Q: What does HSE06 give for the (11-20) face of hexagonal Co-Ni-Cu compound Co3NiCu2 (space group P-6m2) (4.9 Å film)?
A: The computed band gap E_g is 0.00 eV.

Q: What does BEEF-vdW give for monoclinic MnPtTe4 (manganese platinum telluride) (space group P2/m)?
A: The computed band gap E_g is 0.00 eV.

Task: estimate the vdW-DF3-opt2 result for the (001) face of pyrite-type iron ditelluride (15.4 Å film) (remark: doubtful: the gap is so narrow that the bands may be crossed or inverted).
Answer: computed band gap E_g 0.11 eV
Experimentally, bulk FeTe2 (marcasite, Pnnm) has a band gap of 0.92 eV (polycrystal, thermal gap, from data above 600 K).

Task: estimate the HSEsol result for monoclinic SiGeC2 (space group Cm).
Answer: computed band gap E_g 2.98 eV

Task: estimate the DD-r2SCANH result for CaHfN2 (space group R-3m).
Answer: computed band gap E_g 1.52 eV

Q: What does HSE06 give for the (0001) face of rhombohedral Fe2Co2Ge (iron cobalt germanide) (space group R-3m) (12.4 Å film)?
A: The computed band gap E_g is 0.00 eV.

Q: What does r2SCAN give for a (100) slab of Ba2SrS3 (barium strontium sulfide) (about 11 Å thick ({110} on the underlying cubic axes))?
A: The computed band gap E_g is 2.10 eV.

Task: estimate the PBEsol result for orthorhombic La-Ru-Zn compound La2Ru2Zn (space group Immm).
Answer: computed band gap E_g 0.00 eV

Q: What does r2SCAN give for monoclinic InGeTe (space group C2/m)?
A: The computed band gap E_g is 0.00 eV.

Task: estimate the HSE06 result for the (100) surface of BaIn3Bi (space group I4mm) (9.8 Å film).
Answer: computed band gap E_g 0.00 eV

Q: What does HSE06 give for the (010) face of orthorhombic Na5InO4 (sodium indium oxide) (space group Pmmn) (3.8 Å film)?
A: The computed band gap E_g is 2.00 eV.

Task: estimate the LDA result for a two-dimensional structure of Ga4TeSeS2.
Answer: computed band gap E_g 1.52 eV